First-principles data

1. Hf0.25Zr0.75O2:La (Pca2₁, 12.5% cation-site substitution, 3.12% of O sites vacant for charge balance), fully relaxed, single Zr21Hf7La4O62 SQS: r²SCAN+rVV10 (remark: the polar phase is strongly distorted) effective CN of La 7.3, d_mean(La), bond length 2.428 Å, effective CN of Zr 6.5, d_mean(Zr), bond length 2.148 Å, effective CN of Hf 6.5, d_mean(Hf), bond length 2.123 Å
2. Ta4N5 (I4/m), V on Ta's site: DFT-r2SCAN (remark: not checked against measurements) heat of solution of vanadium (references: bulk V and bulk Ta) -0.09 eV
3. α-cristobalite SiO2(101) with 4.9 single silanols per nm², band of the bend of OH bonded to Si (mixed with the Si-O stretch of OH bonded to Si; motion of the slab's own bonds; one mode per cell) at the reacting site before the step O-H* + Hf(MeCp)2Me(OMe) → O-Hf(MeCp)2Me* + MeOH, 1.6 nm² cell: r²SCAN+rVV10 (remark: such values missed their lab check in r2SCAN+rVV10) wave number (harmonic) 979 cm⁻¹
4. bulk AlN (P63mc) in which bismuth occupies 2.78% of the nitrogen positions (impurity density 1.3×10²¹ cm⁻³), ordered array of charge-neutral dopants, undoped r2SCAN cell parameters, dopant point group 3m: DFT-r2SCAN (remark: not checked against measurements) average first-shell distance around bismuth 2.383 Å, min. NN distance of Bi 2.366 Å, length of the longest bond between bismuth and its nearest neighbours 2.432 Å, magnitude of the Bi off-centring from the lattice site 0.21 Å, average nearest-neighbor distance of the replaced atom in the undoped crystal 1.891 Å
5. amorphous phase of In-Ga-Zn-O with 2:3:1 cation stoichiometry, H atom (neighbours Ga at 1.65 Å (which has 4 O), In at 2.29 Å (5 O); nearest O at 2.63 and 2.63 Å) at an O vacancy holding one H (charge 0; as H on metal; the missing O was bonded to 2 In and 2 Ga; nearest metals Ga at 2.0 Å, Ga at 2.0 Å, In at 2.5 Å, In at 2.5 Å and In at 3.5 Å): LAK on r²SCAN geometries (remark: not checked against measurements; a learned potential made the glass; this form is never the stable one in HSE06) isotropic hyperfine constant A_iso of ¹H 92 MHz, smallest-magnitude eigenvalue of the ¹H hyperfine matrix 85.0 MHz, principal ¹H hyperfine coupling constant of intermediate magnitude 87.0 MHz, largest-magnitude eigenvalue of the ¹H hyperfine matrix 103 MHz
6. clean monoclinic HfO2(-111) slab, F atom (in F3S; bonded to S) of reacted SF4 (split into F3S (on Hf and O) and F (on Hf)), areal coverage of 0.76 per square nanometer: r²SCAN on r²SCAN+rVV10 geometries (remark: other products may be lower) atoms-in-molecules (AIM) charge on F in the ground state -0.66 e, Bader charge on F in the core-hole state, including the charge of the hole 0.04 e, Bader electron gain ΔN of the adsorbate in response to core ionization (overestimates the transferred charge) 0.38
7. the gas-phase dissociative electron attachment e⁻ + GeCl3(hfac) → GeCl2(hfac) + Cl⁻, hfac: hexafluoroacetylacetonato: ωB97M-V//ωB97X-D3(BJ) (remark: not checked against measurements) thermochemical reaction threshold ΔE(0 K) -0.61 eV
8. gas-phase dissociative ionization e⁻ + Cu(nacnac)(PF3) → Cu(nacnac) + PF3⁺ + 2 e⁻, nacnac: N,N'-dimethyl-2,4-pentanediiminato: PBE0-D3(BJ)//ωB97X-D3(BJ) (remark: not checked against measurements) thermochemical reaction threshold ΔE(0 K) 12.50 eV
9. a regular N atom near the interface of Si4O5N2 on Si(001), 0.1 Å into the amorphous Si4O5N2 from interface 2, total charge +1, reaction: H in a bond of the channel → H on the interface's N: DFT-r2SCAN (remark: one path at one site in one model; the reactants have a lower arrangement; only H's modes are counted; not checked against measurements) vibrational zero-point term in the forward activation barrier for ¹H -0.052 eV, change in forward barrier height due to zero-point energy, deuterated -0.037 eV, zero-point energy correction to the reverse barrier for hydrogen -0.185 eV, zero-point contribution to the barrier of the back reaction with deuterium -0.131 eV, ZPE correction to ΔE_rxn with ordinary hydrogen (protium) 0.133 eV, difference in zero-point energy between products and reactants, with deuterium 0.094 eV
10. amorphous phase of In-Ga-Zn-O with 1:1:2 cation stoichiometry, O atom (bonded to 2 In and 2 Zn; 3.61 Å from the defect) at interstitial H (charge -1; as a hydroxyl; nearest metals Zn at 2.4 Å, Zn at 2.4 Å, Zn at 2.5 Å, Zn at 2.8 Å and In at 2.9 Å): DFT-r2SCAN (remark: such values missed their lab check; a learned potential made the glass; it may ionize in a larger cell; metals trap two of the electrons, and in HSE06 such forms are almost never as stable as charge +1; includes a lasting rearrangement of the glass) C_Q (e²qQ/h) of ¹⁷O -2.54 MHz, electric field gradient asymmetry parameter 0.60
11. organosilicate glass (SiCOH) with one methyl group to each Si (modelled as Si22C22O33H66), reaction Si-CH3 + CH3OH → Si-OCH3 + CH4 of one molecule with one Si-CH3 bond, at one 1.85 Å bond picked for a low transition state, with the attacked Si bonded to 2 O and 2 C, and the leaving C to 3 H and 1 Si at angles of 111°, 111° and 112° to the bond, with the molecule beside it, before it reacts: r²SCAN+rVV10 (remark: the glass is a bond-switching model) net Bader charge of the silicon atom under attack 3.04 e, Bader charge on the leaving C atom -0.75 e, net atomic charge of the molecule's O from Bader analysis -1.19 e, Bader charge q(H) of the transferred atom 0.61 e
12. otherwise H-terminated 4H-SiC(0001), reaction H(g) + SiH2Cl* → SiH2* + HCl(g) (abstraction by a radical) at a surface Si atom, next to an H-covered Si atom, in-plane cell area 0.98 nm²: r²SCAN+rVV10 ZPE shift of the forward reaction barrier, from the adsorbed state 0.01 eV, ZPE correction to the apparent activation barrier, measured from the separated reactants 0.02 eV, zero-point energy correction to the adsorption energy before reaction 0.01 eV, difference in zero-point energy between the separated products and the separated reactants (products minus reactants) 0.08 eV